Simulation summary

[r2SCAN] orthorhombic K3SbS4: temperature coefficient of the conduction band edge at 300 K (fixed lattice) = -0.92 meV/K, conduction band edge shift due to zero-point motion in a fixed cell = -196 meV, conduction band edge shift at 300 K (fixed lattice) = -372 meV
[r2SCAN] Cu2CdGeTeS3 (Cm): temperature coefficient of the conduction band edge at 300 K (fixed lattice) = -0.14 meV/K, conduction band edge shift due to zero-point motion in a fixed cell = -28 meV, conduction band edge shift at 300 K (fixed lattice) = -56 meV
[r2SCAN] ottemannite Sn2S3: temperature coefficient of the valence band edge at 300 K (fixed lattice) = 0.16 meV/K, fixed-lattice zero-point renormalisation of the valence band edge = 52 meV, valence band edge shift at 300 K (fixed lattice) = 88 meV
[r2SCAN] ordered W0.25Mo0.75S2 (P-6m2): temperature coefficient of the valence band edge at 300 K (fixed lattice) = -0.01 meV/K, fixed-lattice zero-point renormalisation of the valence band edge = 1 meV, valence band edge shift at 300 K (fixed lattice) = 0.00 meV
[r2SCAN] LaSnSbO6 (P312): temperature coefficient of the conduction band edge at 300 K (fixed lattice) = -0.38 meV/K, conduction band edge shift due to zero-point motion in a fixed cell = -202 meV, conduction band edge shift at 300 K (fixed lattice) = -265 meV
[r2SCAN] In7GaP8 (F-43m): temperature coefficient of the conduction band edge at 300 K (fixed lattice) = -0.13 meV/K, conduction band edge shift due to zero-point motion in a fixed cell = -22 meV, conduction band edge shift at 300 K (fixed lattice) = -51 meV
[r2SCAN] chalcopyrite CdSnP2 (I-42d): temperature coefficient of the valence band edge at 300 K (fixed lattice) = 0.08 meV/K, fixed-lattice zero-point renormalisation of the valence band edge = 17 meV, valence band edge shift at 300 K (fixed lattice) = 32 meV
[r2SCAN] Ba3(BO3)As (P6_3/mmc): temperature coefficient of the valence band edge at 300 K (fixed lattice) = 0.25 meV/K, fixed-lattice zero-point renormalisation of the valence band edge = 96 meV, valence band edge shift at 300 K (fixed lattice) = 145 meV
[r2SCAN] rock salt ScN: temperature coefficient of the conduction band edge at 300 K (fixed lattice) = 0.11 meV/K, conduction band edge shift due to zero-point motion in a fixed cell = -3 meV, conduction band edge shift at 300 K (fixed lattice) = 13 meV
[r2SCAN] MgHf2O5 (Cmcm): temperature coefficient of the conduction band edge at 300 K (fixed lattice) = -0.47 meV/K, conduction band edge shift due to zero-point motion in a fixed cell = -223 meV, conduction band edge shift at 300 K (fixed lattice) = -302 meV
[r2SCAN] BaCuScTe3 (Cmcm): temperature coefficient of the valence band edge at 300 K (fixed lattice) = -0.02 meV/K, fixed-lattice zero-point renormalisation of the valence band edge = 13 meV, valence band edge shift at 300 K (fixed lattice) = 6 meV